DFT results

compound; space group; method; remark; result
CaPbSeO6; P312; SOGGA11; -; mh* (harmonic average over directions) 4.803 m₀
CdBe4Te5; I-4m2; GGA-PBEsol; -; "mh* (harmonic average over directions) 0.313 m₀; VRH shear modulus G 31.53 GPa; Hill-averaged Young's modulus 79.60 GPa; stiffness matrix element C11 102.9 GPa; stiffness matrix element C12 21.32 GPa"
Au2Al2SeS3; C2; HISS; doubtful; mh* (harmonic average over directions) 1.362 m₀
Cd2Hg2ZnTe5; Imm2; r²SCAN; -; mh* (harmonic average over directions) 0.116 m₀